Computed values

Within PET-OMat-S (machine-learned potential), CoCu4Sn (F-43m) (remark: not the ground state) is found to have an enthalpy of formation of 0.18 eV/atom.